KAg2InCl6 [R3] by r2SCAN+rVV10 → dNN(In–Cl) 2.53 Å, dNN(Ag–Cl) 2.68 Å, dNN(K–Cl) 2.98 Å
Ti3VIr6 [P2_1/m, no. 11] by r²SCAN → dNN(V–Ir) 2.55 Å, dNN(Ti–Ir) 2.56 Å
Rb2Ni3PdF12 [R-3m, no. 166] by r2SCAN+U → dNN(Pd–F) 1.93 Å, dNN(Ni–F) 1.96 Å, dNN(Rb–F) 2.90 Å
Cu6TiGeSe8 [F-43m, no. 216] by r²SCAN → dNN(Cu–Se) 2.39 Å, dNN(Ti–Se) 2.41 Å, dNN(Ge–Se) 2.42 Å
Li3CuU2Se6 [P-1, no. 2] by r²SCAN → dNN(Cu–Se) 2.38 Å, dNN(Li–Se) 2.68 Å, dNN(U–Se) 2.80 Å
La7Mg3Rh2 [Cm, no. 8] by r²SCAN → dNN(La–Rh) 2.88 Å, Mg–Mg nearest-neighbor distance 3.14 Å, dNN(La–Mg) 3.28 Å
ZrIrGe2 [Immm, no. 71] by r²SCAN → Ge–Ge nearest-neighbor distance 2.36 Å, dNN(Ir–Ge) 2.41 Å, dNN(Zr–Ge) 2.87 Å
La2Ni6GaSi [C2/m, no. 12] by r²SCAN → dNN(Ni–Si) 2.28 Å, Ni–Ni nearest-neighbor distance 2.38 Å, dNN(Ni–Ga) 2.39 Å, dNN(La–Ni) 2.96 Å
Rh5Zn4Sn [P4/mmm, no. 123] by r²SCAN → dNN(Rh–Zn) 2.57 Å, dNN(Rh–Sn) 2.68 Å
MnSc2CrO6 [P2_1/c, no. 14] by r2SCAN+U → dNN(Mn–O) 1.91 Å, dNN(Cr–O) 1.97 Å, dNN(Sc–O) 2.03 Å
Al(C4O4)(OH)·3H2O [P-1, no. 2] by r2SCAN+rVV10 → dNN(H–O) 0.98 Å, dNN(C–O) 1.24 Å, dNN(Al–O) 1.87 Å
C5H5ClCuN3O2 [P2_1/c, no. 14] by r2SCAN+rVV10 → dNN(Cu–Cl) 2.28 Å
Pt5Cu2 [C2/c, no. 15] by r²SCAN → dNN(Pt–Cu) 2.67 Å, Pt–Pt nearest-neighbor distance 2.67 Å
NaCrF4 [P21/c] by r2SCAN+U → dNN(Cr–F) 1.85 Å, dNN(Na–F) 2.19 Å
BaLaCu2Si2 [P-3m1, no. 164] by r²SCAN → dNN(Cu–Si) 2.42 Å, dNN(La–Si) 3.21 Å, dNN(Ba–Cu) 3.47 Å
Ba2ZnAl7 [P-4m2] by r²SCAN → Al–Al nearest-neighbor distance 2.69 Å, dNN(Zn–Al) 2.69 Å, dNN(Ba–Al) 3.48 Å
V2CrGa2 [C2/m, no. 12] by r²SCAN → V–V nearest-neighbor distance 2.50 Å, dNN(Cr–Ga) 2.53 Å, dNN(V–Cr) 2.57 Å
ZnGa5Al6 [C2/m, no. 12] by r²SCAN → dNN(Ga–Al) 2.81 Å, Ga–Ga nearest-neighbor distance 2.82 Å, dNN(Zn–Al) 2.82 Å
Fr2KYI6 [Fm-3m, no. 225] by r2SCAN+rVV10 → dNN(Y–I) 2.99 Å, dNN(K–I) 3.27 Å, dNN(Fr–I) 4.43 Å
Pd4Au5Bi [C2/m, no. 12] by r²SCAN → dNN(Pd–Bi) 2.71 Å, dNN(Pd–Au) 2.73 Å, Au–Au nearest-neighbor distance 2.77 Å
C11H9Cl2N3O [P-1, no. 2] by r2SCAN+rVV10 → dNN(C–H) 1.08 Å, dNN(C–O) 1.22 Å, dNN(C–N) 1.33 Å, C–C nearest-neighbor distance 1.38 Å, dNN(C–Cl) 1.72 Å
Cu2CrF6 [Pnnm] by r2SCAN+U → dNN(Cr–F) 1.92 Å, dNN(Cu–F) 1.97 Å
lishizhenite (ZnFe2(SO4)4·14H2O) by r2SCAN+U+rVV10 → dNN(H–O) 0.97 Å, dNN(S–O) 1.46 Å, dNN(Fe–O) 1.96 Å, dNN(Zn–O) 2.06 Å
La3ZnGa2 [P-3m1, no. 164] by r²SCAN → dNN(La–Ga) 3.21 Å, dNN(La–Zn) 3.25 Å